r2SCAN+U+rVV10 gives trigonal KTl$_3$Mn$_2$Cl$_9$ in P-3m1, No. 164 a mean Bader charge on potassium atoms of 0.86 e, a mean Bader charge on thallium atoms of 0.79 e, a mean Bader charge on manganese atoms of 1.53 e and a mean Bader charge on chlorine atoms of -0.70 e.

r²SCAN predicts that Y3MgN in Pmmm has a 4d-projected local density of states at the Fermi level per eV per yttrium atom of 0.84 and a 2p-projected local density of states at the Fermi level per eV per nitrogen atom of 0.042.

r²SCAN gives monoclinic TiNb$_2$ in C2/m, No. 12 an electronic density of states at the Fermi level N(E$_F$) of 1.24 per eV per atom.

r2SCAN+rVV10 gives C8H20Cl5Hg2N in P-1 an energy above the convex hull of 59 meV/atom, an energy of cohesion of 3.71 eV/atom, a theoretical density of 2.94 g/cm3 and a ΔE$_f$ with SOC of -0.341 eV/atom.

r²SCAN gives rhombohedral HfTiZnC in R3m, No. 160 an unscreened Drude ħω_p of 3.80 eV, a minimum unscreened plasma energy over polarizations of 3.07 eV, a lowest plasmon excitation energy of 16.43 eV, a localised surface plasmon Q factor (−ε$_1$/ε$_2$) for 633 nm light of 0.03, a solar energy absorption of an opaque layer of 47 % and a fraction of daylight transmitted by a 10-nm-thick film of 36 %.

HSE predicts that LiBaLaTeO6 in F-43m has a calculated smallest valence-to-conduction band separation at the same k-point of 5.34 eV, a calculated E$_g$^SOC of 5.34 eV and a calculated E$_g$^dir (with SOC) of 5.34 eV.

r2SCAN+rVV10 predicts that cubic La$_6$YTe$_8$ in Fm-3m, No. 225 has a calculated band gap E$_g$ of 0.00 eV.

r²SCAN predicts that Sr2NiPdN in P4/mmm has an average Bader volume of Sr of 18.4 Å^3, an average Bader volume of Ni of 18.2 Å^3, an average Bader volume of Pd of 32.3 Å^3 and an average Bader volume of N of 14.0 Å^3.

r²SCAN predicts that rhombohedral SrMgAgZn in R3m, No. 160 has a mean atomic volume of 26.0 Å³/atom.

r²SCAN predicts that tetragonal Sc$_5$Sn$_2$Bi in I4/mcm, No. 140 has a D(E$_F$) with spin-orbit interaction of 0.78 per eV per atom.

r²SCAN gives monoclinic Y$_6$GaP$_2$Se$_3$ in C2/m, No. 12 a 450 nm reflectance of 27 %, a 550 nm reflectance of 24 %, a 633 nm reflectance of 30 % and a 650 nm reflectance of 32 %.

HSE gives rhombohedral LuYN$_2$ in R-3m, No. 166 a calculated smallest valence-to-conduction band separation at the same k-point of 1.57 eV and a calculated E$_g$^SOC of 0.94 eV.